r2SCAN+rVV10 gives LiBeSb (Pnma) (remark: without LO-TO splitting) a highest zone-center phonon frequency of 450 cm⁻¹. r2SCAN+rVV10 gives Cs3VO3Se (R3c) a density of 4.26 g/cm³, an energy above competing phases of 26 meV/atom and a cohesive energy of 4.49 eV/atom. DFT (r2SCAN) gives Th2GeON (P3m1) a density of 9.21 g/cm³, a cohesive energy of 6.78 eV/atom and a states at Fermi level of 0.411 per eV per atom. DFT (r2SCAN) predicts that Mn3Sb2 (P42/nmc) has an electron mass in the lightest direction of 1.23 mₑ, an electron mass in the heaviest direction of 1.78 mₑ, a density-of-states mass of the electrons of 2.07 mₑ, an electrons' distance to the next band at their edge of 0.09 eV, an electrons' least distance to the next band, among the states near their edge of 0.02 eV and a distance from the electrons' edge to the other spin's of 0.00 eV. r2SCAN+rVV10 with independent particles and HSE06's gap, at long wavelengths predicts that Bi4O7 (P-1) (gap: HSE06, wavelength: 589, thickness: 500) has a long-wave refractive index by independent particles of 2.41 and a long-wave birefringence by independent particles of 0.077. r2SCAN+rVV10, averaged at 300 K gives Cs2CdO2 (I4/mmm) a mean hole mass of 1.99 mₑ. r2SCAN with independent particles and HSE06's gap, at 589 nm predicts that B4P4N4Se3 (Cm) has a birefringence at 589 nm, if that lies below the direct gap of 0.089 and a refractive index at 589 nm, if that lies below the direct gap of 2.15. hybrid DFT (HSE06) gives GaGeSe (R-3m) a computed band gap of 1.0 eV. the Wannier-Mott model (on r2SCAN's masses and permittivity) predicts that SrCaSi (Pnma) has a binding energy of the exciton by the Wannier-Mott model of 0.014 eV and a radius of the exciton by the Wannier-Mott model of 42.0 Å. hybrid DFT (HSE06) predicts that NbO2(ClO2) (C2) has a computed band gap of 2.8 eV. the Bethe-Salpeter equation (on r2SCAN's bands) predicts that KTaO3 (Pm-3m) has a binding energy of the lowest singlet exciton by the Bethe-Salpeter equation of 0.252 eV, a height of the first bright exciton above the lowest singlet of 16 meV, a separation of the lowest singlet from the first that isn't dark of 16 meV, a total oscillator strength of the first bright exciton of 4.22 per nm³ and a best-polarised oscillator strength of the first bright exciton of 4.2 per nm³. hybrid DFT (HSE06) predicts that Cs4BaI6 (I4/mmm) has a computed least direct gap of 4.27 eV. DFT (r2SCAN) predicts that Ba2HgP2 (P4/mbm) has a net magnetic moment of 0.0 μB per atom. DFT (r2SCAN) predicts that BaIn4Sn (P6/mmm) has a computed band gap of 0.0 eV. the Bethe-Salpeter equation (on r2SCAN's bands) predicts that K2TiGeSe4 (Fddd) has a binding energy of the lowest singlet exciton by the Bethe-Salpeter equation of 0.739 eV, a height of the first bright exciton above the lowest singlet of 0.000 meV, a separation of the lowest singlet from the first that isn't dark of 0.000 meV, a total oscillator strength of the first bright exciton of 0.17 per nm³, a best-polarised oscillator strength of the first bright exciton of 0.5 per nm³ and a height of the lowest singlet exciton above the lowest triplet of 153.0 meV. DFT (PBE) predicts that YbNi4Si (Cmmm) has a density of 8.86 g/cm³, an energy above competing phases of -48 meV/atom, a cohesive energy of 4.72 eV/atom and a states at Fermi level of 0.93 per eV per atom. hybrid DFT (HSE06) gives Bi2WO6 (Pca21) a computed least direct gap of 3.36 eV and a computed band gap with spin-orbit coupling of 3.34 eV. r2SCAN+rVV10 predicts that GaAlF6 (C2/m) has a volume of 13 Å³ per atom. DFT (r2SCAN) gives LiNb(BO3)2 (R-3) a density of 3.67 g/cm³, an energy above competing phases of 69 meV/atom and a cohesive energy of 6.38 eV/atom. r2SCAN+rVV10 with independent particles and HSE06's gap, at 589 nm gives SnWO4 (P21/c) a birefringence at 589 nm, if that lies below the direct gap of 0.089 and a refractive index at 589 nm, if that lies below the direct gap of 2.29. DFT (r2SCAN) predicts that LiCd (Pm-3m) has a volume of 18 Å³ per atom. DFT (r2SCAN) predicts that CdGeN2 (Pca21) has a net magnetic moment of 0.0 μB per atom. DFT (r2SCAN) predicts that Cs2SnF4 (Fmm2) has a net magnetic moment of 0.0 μB per atom. r2SCAN+rVV10 predicts that KCrSnS4 (Pm) has a mean electron effective mass of 0.67 electron masses.